DFT results

PBEsol predicts that CoCrF6 (No. 148) (remark: not the ground state; without LO-TO splitting) has a maximum zone-center phonon frequency (no LO-TO splitting) of 523 1/cm. r2SCAN predicts that Ge8SiSn3 (No. 156) (remark: without LO-TO splitting) has a maximum zone-center phonon frequency (no LO-TO splitting) of 371 1/cm.